Computed values

compound; system; functional; remark; result
the extrinsic stacking fault on (1 1 1) with displacement vector 1/6[1 1 -2] on each of two planes in fcc Ir; -; LAK + Landauer transport; the same calculation in r2SCAN missed its lab check; "specific resistance (resistance × area) 0.111 fΩ m²; electron reflection coefficient R (mean) 17.1 %; conductance per area from the Landauer formula 1.543 ×10¹⁵ S/m²"
bcc W(110) / L10 TiAl(101) junction; listed from the bottom up, matched at 12:6 surface cells, strained by up to 2.4%, close-packed rows parallel; LDA + Landauer transport; "the same calculation in r2SCAN missed its lab check on sharp joins of pure metals; an idealized interface; its magnetic state is unsure"; "specific resistance (resistance × area) 1.57 fΩ m²; R̄ (incident from bottom W) 60.1 %; R̄ for electrons incident from the upper TiAl 57.3 %; conductance per area from the Landauer formula 0.3734 ×10¹⁵ S/m²"
Ru(10-10)/O/Ru(10-10) sandwich (hcp Ru, 6.9 O atoms per nm²); listed from the bottom up, close-packed rows parallel; r2SCAN + Landauer transport; "this method missed its lab check on sharp joins of pure metals; an idealized interface"; "specific resistance (resistance × area) 0.702 fΩ m²; electron reflection coefficient R (mean) 49.8 %; conductance per area from the Landauer formula 0.7098 ×10¹⁵ S/m²"
Σ5 (210)[001] symmetric tilt grain boundary in rock-salt TiC; -; LAK + Landauer transport; the same calculation in r2SCAN missed its lab check on pure metals' clean boundaries; "specific resistance (resistance × area) 12.4 fΩ m²; electron reflection coefficient R (mean) 80.0 %; conductance per area from the Landauer formula 0.06444 ×10¹⁵ S/m²"
fcc-Ir(111)/Os2Al3-structured Ru2Al3(110) heterointerface; listed from the bottom up, matched at 15:3 surface cells, strained by up to 2.1%, each crystal's close-packed rows turned from the last one's by 25°; PBEsol + Landauer transport; "the same calculation in r2SCAN missed its lab check on sharp joins of pure metals; an idealized interface"; "specific resistance (resistance × area) 1.98 fΩ m²; R̄ (incident from bottom Ir) 83.9 %; R̄ for electrons incident from the upper Ru2Al3 39.7 %; conductance per area from the Landauer formula 0.3122 ×10¹⁵ S/m²"
Σ7 (111) twist grain boundary in fcc Al; -; LAK + Landauer transport; the same calculation in r2SCAN missed its lab check; "specific resistance (resistance × area) 0.301 fΩ m²; electron reflection coefficient R (mean) 29.2 %; conductance per area from the Landauer formula 0.9707 ×10¹⁵ S/m²"
antiphase boundary on (0 1 1) with displacement vector 1/2[1 0 0] in fluorite NiSi2; -; r2SCAN + Landauer transport; this method missed its lab check on pure metals' clean boundaries; "specific resistance (resistance × area) 0.855 fΩ m²; electron reflection coefficient R (mean) 31.6 %; conductance per area from the Landauer formula 0.3693 ×10¹⁵ S/m²"
Σ41 (443)[1-10] symmetric tilt grain boundary in CsCl-type RhAl; -; PBEsol + Landauer transport; "the same calculation in r2SCAN missed its lab check on pure metals' clean boundaries; a lower structure may exist"; "specific resistance (resistance × area) 3.73 fΩ m²; electron reflection coefficient R (mean) 61.6 %; conductance per area from the Landauer formula 0.1650 ×10¹⁵ S/m²"